First-principles data

Formula & Symmetry & Functional & Formation energy [eV/atom] \\
\hline
Cd10P2O4S9F4 & No. 1 & r2SCAN+rVV10 & -1.40 \\
LaRu2SiC & No. 63 & r2SCAN & -0.61 \\
Ba2SrLa5Ga12 & No. 166 & r2SCAN+rVV10 & -0.70 \\
Hf2Ta4C5 & No. 5 & r2SCAN & -0.85 \\
Ta5Re2Se2 & No. 139 & rev-vdW-DF2 & -0.39 \\
TlTa8W6Si14N35 & No. 174 & r2SCAN & -1.13 \\
ZrHg2Al5 & No. 51 & r2SCAN & -0.15 \\
MgNb2O4 & No. 6 & r2SCAN & -2.73 \\
HfSiS & No. 129 & r2SCAN & -1.26 \\
Bi2Hf24Zr11Ge11O96 & No. 1 & r2SCAN & -3.21 \\
Li4Sn & No. 198 & r2SCAN+rVV10 & -0.38 \\
Hf3Ni3Sb4 & I-43d & r2SCAN+rVV10 & -0.63 \\